- trigonal lanthana (No. 164), cell parameters taken from Pu₂O₃: HSE (remark: doubtful: it relaxed to a cell whose proportions differ from the given one's by over 8%) computed min. direct gap 5.341 eV; vs experiment: La2O3 (C-form, Ia-3): optical gap 5.6 eV (film, onset of strong absorption, UV absorption edge)
- tetragonal intermetallic Nb₅Ag₂ (No. 139), -2.4% (110) biaxial strain: r²SCAN average DOS within approximately ±0.2 eV of the Fermi level 0.807 states/eV per atom, energy difference ΔE with respect to the unstrained lattice 16.66 meV atom⁻¹, average of the two in-plane principal stresses (tension taken as positive) -6.486 GPa
- monoclinic tin lead mercury selenide Sn₂Pb₂HgSe₅ (No. 8): LDA computed E_g 0.00 eV
- rhombohedral BaCdPCl (No. 160): GGA-PBEsol ε_s 12.1